| Formula | Case | Method | Shortest bond from adsorbate N to surface Cu [Å] |
|---|---|---|---|
| NMe2Pr adsorbed on bare Cu(111) | molecular adsorption, coverage 1.14 nm⁻² | rev-vdW-DF2 | 2.28 |